Simulation summary

When a Zn atom (bonded to 4 O; 3.37 Å from the defect) at an O vacancy (charge +2; the missing O was bonded to 1 Ga and 3 Zn; nearest metals Zn at 2.2 Å, Zn at 2.4 Å, Ga at 2.4 Å, Zn at 2.6 Å and Ga at 3.1 Å) in amorphous In-Ga-Zn-O (In:Ga:Zn = 1:1:4) is calculated with r2SCAN (remark: not checked against measurements; a learned potential made the glass; without the cell's charged background, about 0.2 eV higher per unit of positive charge; with the core hole its sign may differ), the initial-state chemical shift of the Zn 1s binding energy from its mean in the defect-free film is 0.08 eV and the initial-state Zn 1s core-level binding energy shift relative to the same atom in the defect-free structure is 0.01 eV.
When Si₃H₈/hydroxylated α-Al₂O₃(0001), bridging OH density 15.3 nm⁻² (not dissociated, surface concentration 0.73E14 cm-2) is calculated with HSE06-D3//r2SCAN+rVV10 (remark: not checked against measurements), the adsorption energy E_ads (negative = exothermic) is -0.65 eV.
We ran r2SCAN on an O atom (bonded to 3 Ga; 3.14 Å from the defect) at interstitial H (charge +1; as a hydroxyl; nearest metals Ga at 2.5 Å, Ga at 2.5 Å, Ga at 2.7 Å, Ga at 2.8 Å and Ga at 3.1 Å) in a-InGaO (In:Ga = 1:5) (remark: such values missed their lab check; a learned potential made the glass) and found that its ¹⁷O quadrupole coupling C_Q (eQV_zz/h) is 3.46 MHz and its EFG asymmetry parameter η is 0.40.
When the aqueous-phase ligand substitution step [Zn(H₂O)₆]²⁺ + C₃H₃NS ⇄ [Zn(C₃H₃NS)(H₂O)₅]²⁺ + H₂O (ligand, in any protonation state: thiazole) is calculated with r2SCAN-D4/SMD//B3LYP-D4 with no outer waters (remark: the same calculation in ωB97M-V/SMD missed its lab check; the method's mean absolute error on like measurements is 8.8 log units), the log stability constant (log₁₀ K) at 25 °C is 0.5.
We ran r2SCAN with semicore states on an O atom (bonded to 3 In and 1 Ga at 1.93 to 2.53 Å) in amorphous In-Ga-Zn-O (In:Ga:Zn = 2:2:1) (defect-free quenched configuration #6) (remark: such values missed their lab check; a learned potential made the glass) and found that its ¹⁷O quadrupole coupling C_Q (eQV_zz/h) is 3.47 MHz.
We ran r2SCAN-D4//ωB97X-D3(BJ) on the gas-phase dissociative electron attachment e⁻ + W(NH2)2 → W(NH2) + NH2⁻ (remark: not checked against measurements; a ground state's spin is unsure) and found that its thermodynamic energy threshold E_thr at 0 K is 3.67 eV.
When benzene adsorbed on bare β-Mo2N(001) (not dissociated, surface concentration 0.69E14 cm-2) is calculated with r2SCAN+rVV10 (remark: the surface is metastable, as it has a lower form), the net Bader charge of the adsorbate is -0.95 e and the adsorbate-induced work-function shift, Δφ is -0.16 eV.
We ran ωB97M-V//ωB97X-D3(BJ) on the gas-phase dissociation YI2(OH)⁺ (rearranged) → YI2⁺ + OH (remark: not checked against measurements) and found that its dissociation energy at 0 K is 3.44 eV.
When the CH₂CHCCH₂ adsorbate on Ru(10-15) is calculated with rev-vdW-DF2 (remark: this method missed its lab check), the ΔEf [CH₄(g)/H₂(g) reference] is 2.52 eV.
We ran r2SCAN on r2SCAN+rVV10 geometries on a free-standing (001) film of 6 cation layers cut from brookite (Pbca) TiO2 (indexed on a 9.2 × 5.4 × 5.1 Å cell, with 2 NH3 taken up on each face per 50 Å² cell) (remark: not checked against measurements) and found that its surface energy σ (mean of both faces, relative to the crystal and free NH3 at 0 K) is 0.49 J m⁻² and its total-energy change on adsorption per NH₃ added to the pristine slab (negative if stabilizing) is -1.027 eV.
We ran r2SCAN+rVV10 on Ti-doped m-HfO₂ (P21/c), 12.5 cat% Ti (0% biaxial strain relative to the polar phase's (001) plane, lowest-energy orientation for this phase, one Hf₂₈Ti₄O₆₄ SQS cell) and found that its V per cation is 33.41 Å^3 and its in-plane film stress, averaged over the two in-plane directions (tensile > 0) is -0.1 GPa.
We ran rev-vdW-DF2 on the Al₃Sc(111) slab with one Ge atom substituted at the Sc site 4.9 Å below its Al/Sc-terminated surface and found that its Ge z-coordinate relative to the top atoms of the clean slab (positive towards vacuum) is -4.54 Å, its shift of Ge from its lattice site is 0.37 Å, its shortest Ge–Al distance is 2.69 Å, its Bader charge on Ge is -0.92 e and its largest atomic displacement in the host lattice is 0.09 Å.
We ran PBEsol + spin-orbit coupling + Landauer transport on the (30-32)[1-210] symmetrical tilt boundary in hexagonal close-packed osmium (remark: the same calculation in r2SCAN missed its lab check) and found that its specific resistance is 1.07 fΩ m², its mean electron reflection probability is 56.4 % and its Landauer conductance per unit area is 0.5284 ×10¹⁵ S/m².
We ran r2SCAN with semicore states on an O atom (bonded to 3 Ga at 1.82 to 1.95 Å) (the higher in coupling of 2 such) in a-GaZnO (Ga:Zn = 5:1) (defect-free quenched configuration #1) (remark: such values missed their lab check; a learned potential made the glass) and found that its ¹⁷O quadrupole coupling C_Q (eQV_zz/h) is 5.85 MHz.
When the gallium arsenide GaAs [F-43m, #216] (under uniaxial compression along [111], all other stress components relaxed) is calculated with r2SCAN (remark: not checked against measurements; in r2SCAN an instability sets in before the peak), the ideal compressive strength σc (first local maximum in true stress) is 25.0 GPa, the engineering compression strain ε_peak corresponding to the peak stress is 20 % and the ideal strength to Young's modulus ratio is 0.179.
We ran r2SCAN on F trapped at a vacancy of Al in titanium aluminum nitride TiAlN₂ [I4₁/amd, #141] (F next to 1 Al and 2 Ti and 4 N, one Ti atom moved from its own site to a site of Al) (remark: not checked against measurements; the lone vacancy reconstructs, with one Ti atom moved from its own site to a site of Al) and found that its binding energy Eb between the vacancy and the F interstitial (zero-point vibrations omitted, positive if binding is favourable) is 1.35 eV and its Eb of interstitial F to the vacancy (with ZPE, Eb > 0 for attraction) is 1.34 eV.
When a free-standing 0.67 nm thick (111) film of Ir [Fm-3m, #225] (slab of 3 atomic layers, ordered O adlayer (7.8 atoms/nm²) on the top surface, 300 K, transport along [10-1]) is calculated with RPBE on rescaled r2SCAN geometries (remark: not checked against measurements; functionals differ widely on its moments), the ballistic conductance per unit width at E − EF = -0.2 eV is 12.6 G₀/nm, the ballistic conductance per unit width at E − EF = -0.1 eV is 12.9 G₀/nm, the ballistic conductance per unit width at E − EF = +0.1 eV is 13.9 G₀/nm and the ballistic conductance per unit width at E − EF = +0.2 eV is 11.3 G₀/nm.
We ran r2SCAN-D4//PBE0-D3(BJ) on gaseous [V(NH2)4]2 (remark: a ground state's spin is unsure) and found that its S–T gap (positive when the singlet is lower) is 1.0 kJ mol⁻¹.
We ran PBEsol on vacancy-compensated Al-doped HfO₂ (monoclinic, P21/c) with 12.5% Al on cation sites and 3.12% vacancies on O sites (zero pressure, one Hf₂₈Al₄O₆₂ SQS) (remark: not checked against measurements) and found that its mean optical dielectric constant is 4.79.
When an ordered monolayer of the thiol C11H22S (R-SH → RS* + H*, R = undec-10-enyl, H* on a surface anion) on pristine (001) facet of monoclinic-phase WO₃ (coverage 1.84 molecules nm⁻², 1 per surface cell) is calculated with rev-vdW-DF2 (remark: protons moved, so the layer isn't quite the equation's product), the gauche defect count of the molecular tails is 0 per cell, the average number of bonds anchoring the adsorbate to the surface is 1 per molecule and the S(molecule)–W(surface) bond length is 2.81 Å.
When Se_O in quartz (SiO₂) [P3₂21, #154] is calculated with r2SCAN with HSE06 band edges (remark: a charge may not be stable; the carriers may be the host's own; the host's gap may be too narrow; the carriers probably lie mostly on the host's atoms), the E(0/2−) - E_VBM is 7.65 eV and the E_CBM - E(0/2−) is 0.14 eV.
When thermal ALD of MoSi2 on Si-terminated tetragonal MoSi2(112) from MoH2Cp2, then SiH3CH3 (doses: 10 Pa for 2 s then 100 Pa for 10 s, with 5 s purges) is calculated with a mean-field microkinetic model on RPBE//rev-vdW-DF2 (worse than guessing on published processes) (remark: this model missed its lab check; growth from the precursor alone may be false; the model has no sink for the precursor's carbon, so any that stays limits growth; saturation is unsure, as dense layers rebuild the surface; no growth of MoSi2, with solid C favoured; that may be false, as this functional puts deposition too far uphill), the net Mo atom uptake per ALD cycle at 300 °C is 0.00 atoms/nm² and the net Si atom uptake per ALD cycle at 300 °C is 0.00 atoms/nm².
When a Ga atom (bonded to 4 O; 3.75 Å from the defect) at interstitial H (charge -1; as a hydroxyl; nearest metals Zn at 2.4 Å, Zn at 2.5 Å, Zn at 2.6 Å, Zn at 2.8 Å and Ga at 2.8 Å) in a-GaZnO (Ga:Zn = 2:1) is calculated with HSE06 on r2SCAN geometries (remark: such values missed their lab check; a learned potential made the glass; metals trap two of the electrons, and in HSE06 such forms are almost never as stable as charge +1; includes a lasting rearrangement of the glass), the gallium-71 quadrupolar coupling C_Q is 14.4 MHz.
When loss of one I atom from adsorbed SiCl₃I to the surface, forming SiCl₃* and I*, on Si-terminated NiSi₂(111) is calculated with harmonic transition-state theory on RPBE//rev-vdW-DF2, the log10 of the reverse reaction rate per site in s⁻¹ at unit coverages and 300 °C is -2.6 and the reactive sticking coefficient at 300 °C (log10) is -13.3.